With r2SCAN molecular dynamics, we obtain for one impact of a neutral 75 eV Ar atom on clean m-HfO2(-111) (incident along the normal, aimed at a point 0.1 Å from the highest Hf atom, on a line that passes 1.69 Å from O at the top and 0.10 Å from Hf 0.9 Å below the top, slab at 0 K) (remark: the pseudopotentials make the closest collision's repulsion too high; one trajectory, not a mean) a depth of the lowest point of the Ar trajectory below the topmost target atom (negative above it) of -0.29 Å, a distance of closest approach between the projectile and any Hf atom of 1.26 Å, a distance of closest approach between the projectile and any O atom of 1.86 Å, a largest recoil energy imparted to any one oxygen atom of the target of 7.36 eV and a largest recoil energy imparted to any one hafnium atom of the target of 38.95 eV. With PBE0-D3(BJ)//ωB97X-D3(BJ), we obtain for gaseous GeCl2(OH)2 (name: dichlorodihydroxygermane) (remark: not checked against measurements) an IE_v of 11.46 eV, an IE_ad of 10.95 eV, an EA (adiabatic) of 1.38 eV and a vertical electron detachment energy of the anion of 3.40 eV. Calculations on an O atom (neighbours Zn at 1.96 Å (which has 4 O), In at 2.12 Å (5 O), In at 2.13 Å (5 O), In at 2.23 Å (5 O); 3.53 Å from the defect) at an O vacancy (charge +2; the missing O was bonded to 4 In; nearest metals In at 1.8 Å, In at 2.3 Å, In at 2.7 Å, In at 2.7 Å and In at 3.4 Å) in amorphous In-Zn oxide (In:Zn = 1:1) with r2SCAN with a full core hole (remark: such values missed their lab check; a learned potential made the glass; the structure isn't a minimum in HSE06; includes a lasting rearrangement of the glass) yield an O K-edge XANES onset shift (same atom, with defect minus without) of 0.19 eV and an O K-edge XANES centroid shift (same atom, with defect minus without) of 0.24 eV. Calculations on a Ga atom (with a share of the trapped electrons; neighbours O at 1.90, 1.93 and 2.14 Å; nearest metal Ga at 2.55 Å; 1.46 Å from the defect) at an O vacancy (charge 0; the missing O was bonded to 2 Ga and 1 Zn; nearest metals Ga at 1.5 Å, Ga at 1.8 Å, Ga at 3.2 Å, Zn at 3.3 Å and Zn at 3.4 Å) in amorphous In-Ga-Zn oxide (In:Ga:Zn = 1:1:2) with r2SCAN ΔSCF (remark: not checked against measurements; a learned potential made the glass; includes a lasting rearrangement of the glass) yield a Ga 2p BE shift vs. mean Ga BE of the defect-free film of -0.06 eV.